Computed values

1. orthorhombic Au4Si (space group C222_1), (110) slab, 14.0 Å thick layer: hybrid DFT (HSE06) (remark: doubtful: it includes the strain energy of another functional's geometry) surface energy 0.87 J/m²
2. tetragonal CaInMg (space group I4/mmm), neutral hydrogen at an interstitial site (H_i), 30 atoms/cell: DFT (r2SCAN) density of states within about 0.4 eV of the Fermi level 0.580 states/eV per atom